{"compound": "monoclinic FrTlMnCl4", "space_group": "P2_1/m, monoclinic", "method": "r2SCAN+U+rVV10", "nearest neighbours (Mn–Cl) [Å]": 2.33, "nearest neighbours (Tl–Cl) [Å]": 3.12, "nearest neighbours (Fr–Cl) [Å]": 3.45}
{"compound": "WMoRh2", "space_group": "I4/mmm", "method": "r2SCAN", "nearest neighbours (Rh–Rh) [Å]": 2.73, "nearest neighbours (W–Mo) [Å]": 2.73}
{"compound": "K3Sn(CO3)(PO4)", "space_group": "P21/m", "method": "r2SCAN", "nearest neighbours (C–O) [Å]": 1.27, "nearest neighbours (P–O) [Å]": 1.51, "nearest neighbours (Sn–O) [Å]": 2.13, "nearest neighbours (K–O) [Å]": 2.53}
{"compound": "orthorhombic La4In3Sn", "space_group": "Pmm2, orthorhombic", "method": "r2SCAN", "nearest neighbours (In–In) [Å]": 2.95, "nearest neighbours (In–Sn) [Å]": 2.96, "nearest neighbours (La–In) [Å]": 3.39, "nearest neighbours (La–Sn) [Å]": 3.39}
{"compound": "RbSr2BiO5", "space_group": "Immm", "method": "r2SCAN", "nearest neighbours (Bi–O) [Å]": 2.10, "nearest neighbours (Sr–O) [Å]": 2.42, "nearest neighbours (Rb–O) [Å]": 3.16}
{"compound": "orthorhombic Mg6PtCu5", "space_group": "Cmmm, orthorhombic", "method": "r2SCAN", "nearest neighbours (Mg–Cu) [Å]": 2.70, "nearest neighbours (Mg–Pt) [Å]": 2.70}
{"compound": "trigonal Na2V3O7", "space_group": "P-3, trigonal", "method": "r2SCAN+U", "nearest neighbours (V–O) [Å]": 1.63, "nearest neighbours (Na–O) [Å]": 2.33}
{"compound": "monoclinic CuZnP4O12", "space_group": "C2/c, monoclinic", "method": "r2SCAN", "nearest neighbours (P–O) [Å]": 1.47, "nearest neighbours (Cu–O) [Å]": 1.96, "nearest neighbours (Zn–O) [Å]": 1.98}
{"compound": "trigonal Li2PaI6", "space_group": "P-31c, trigonal", "method": "r2SCAN+rVV10", "nearest neighbours (Li–I) [Å]": 3.00, "nearest neighbours (Pa–I) [Å]": 3.03}
{"compound": "La8Bi5As", "space_group": "I-4", "method": "r2SCAN+rVV10", "nearest neighbours (La–As) [Å]": 3.06, "nearest neighbours (La–Bi) [Å]": 3.24}
{"compound": "hexagonal Sr4Pd5Zn3", "space_group": "P-6m2, hexagonal", "method": "r2SCAN", "nearest neighbours (Pd–Pd) [Å]": 2.54, "nearest neighbours (Pd–Zn) [Å]": 2.54, "nearest neighbours (Sr–Pd) [Å]": 3.27}
{"compound": "Ca2Au3Al", "space_group": "Cm", "method": "r2SCAN", "nearest neighbours (Au–Al) [Å]": 2.55, "nearest neighbours (Ca–Au) [Å]": 3.07}
{"compound": "tetragonal Ca5PdZn4", "space_group": "P4/mmm, tetragonal", "method": "r2SCAN", "nearest neighbours (Ca–Pd) [Å]": 3.07, "nearest neighbours (Ca–Zn) [Å]": 3.12}
{"compound": "monoclinic NaSr2CeS4", "space_group": "P2/m, monoclinic", "method": "r2SCAN+rVV10", "nearest neighbours (Ce–S) [Å]": 2.84, "nearest neighbours (Na–S) [Å]": 2.90, "nearest neighbours (Sr–S) [Å]": 2.95}
{"compound": "tetragonal Zr2VPt9", "space_group": "P4/mmm, tetragonal", "method": "r2SCAN", "nearest neighbours (Pt–Pt) [Å]": 2.77, "nearest neighbours (V–Pt) [Å]": 2.77, "nearest neighbours (Zr–Pt) [Å]": 2.82}
{"compound": "rhombohedral SrRhZnIn", "space_group": "R3m, rhombohedral", "method": "r2SCAN", "nearest neighbours (Rh–Zn) [Å]": 2.54, "nearest neighbours (Rh–In) [Å]": 2.77, "nearest neighbours (Sr–Zn) [Å]": 3.33}